Calculated properties

With r2SCAN+U shifted to the HSE06 gap, we obtain for Ba2GdUO6 [C2/m] an index of refraction for b-polarized light (589 nm) of 2.03, a refractive index at 589 nm normal to the bc plane of 2.03 and a refractive index nc at 589 nm of 2.05. With r2SCAN+U shifted to the HSE06 gap, we obtain for tavorite-type iron fluorosulfate [C2/c] a refractive index at 589 nm for light polarized at 59° to a of 1.77, an index of refraction for b-polarized light (589 nm) of 1.84 and a refractive index (589 nm, 29° from c) of 1.87. With r2SCAN shifted to the HSE06 gap with spin–orbit coupling, we obtain for AgBiSBr2 [Cmcm] a refractive index along the a axis at 589 nm of 3.50, an index of refraction for b-polarized light (589 nm) of 3.19 and a refractive index nc at 589 nm of 3.23. Calculations on Rb3LiPu2O9 [P-3m1] with r2SCAN shifted to the HSE06 gap yield an ordinary refractive index at 589 nm of 2.40 and a refractive index nc at 589 nm of 2.43. With r2SCAN+rVV10 shifted to the HSE06 gap, we obtain for KTl2GaCl6 [P-3m1] an ordinary refractive index at 589 nm of 1.82 and a refractive index nc at 589 nm of 1.79. Calculations on CaCo2Cl6 [C2/m] with r2SCAN+U+rVV10 shifted to the HSE06 gap yield a refractive index (589 nm, 7° from c) of 1.73, a refractive index at 589 nm for light polarized at 15° to a of 1.75 and a n(589 nm) at 12° from the b axis of 1.75. Calculations on CsYHgSe3 [Cmcm] with r2SCAN+rVV10 shifted to the HSE06 gap yield a refractive index along the a axis at 589 nm of 2.65, an index of refraction for b-polarized light (589 nm) of 2.48 and a refractive index nc at 589 nm of 2.77. Calculations on Na2TbAcSe4 [P2/m] with r2SCAN+rVV10 shifted to the HSE06 gap yield a refractive index at 589 nm normal to the bc plane of 2.38, an index of refraction for b-polarized light (589 nm) of 2.52 and a refractive index nc at 589 nm of 2.53. With r2SCAN+rVV10 shifted to the HSE06 gap, we obtain for CsBeAuS2 [Cmme] a refractive index along the a axis at 589 nm of 3.54, an index of refraction for b-polarized light (589 nm) of 2.21 and a refractive index nc at 589 nm of 2.59. Calculations on EuGa2Br8 [C2/m] with r2SCAN+rVV10 shifted to the HSE06 gap yield an index of refraction for b-polarized light (589 nm) of 1.76, a refractive index at 589 nm for light polarized at 5° to a of 1.83 and a RI at 589 nm (close to the ab-plane normal) of 1.84. With r2SCAN+rVV10 shifted to the HSE06 gap, we obtain for CsPtS2 [Cmcm] a refractive index along the a axis at 589 nm of 1.69, an index of refraction for b-polarized light (589 nm) of 2.43 and a refractive index nc at 589 nm of 0.08. Calculations on In3UBr2Cl6 [C2/m] with r2SCAN+U shifted to the HSE06 gap yield a refractive index (589 nm, 30° from c) of 1.94, an index of refraction for b-polarized light (589 nm) of 2.13 and a refractive index at 589 nm for light polarized at 26° to a of 2.35. Calculations on Na2ZnGe2S6 [Cc] with r2SCAN shifted to the HSE06 gap yield a refractive index at 589 nm for light polarized at 38° to a of 2.21, a refractive index (589 nm, 49° from c) of 2.24 and an index of refraction for b-polarized light (589 nm) of 2.25. With r2SCAN+rVV10 shifted to the HSE06 gap, we obtain for C14H13O5P [P-1] a refractive index (589 nm, 27° from c) of 1.61, a refractive index at 589 nm for light polarized at 25° to a of 1.83 and a n(589 nm) at 43° from the b axis of 1.99. Calculations on Rb3LaU2Se6 [C2/m] with r2SCAN+rVV10 shifted to the HSE06 gap yield a n(589 nm) at 20° from the b axis of 1.70, a refractive index at 589 nm for light polarized at 20° to a of 1.73 and a refractive index along c* at a wavelength of 589 nm of 2.22. Calculations on CsLi2SbI6 [R-3] with r2SCAN shifted to the HSE06 gap with spin–orbit coupling yield an ordinary refractive index at 589 nm of 2.37 and a refractive index nc at 589 nm of 2.26.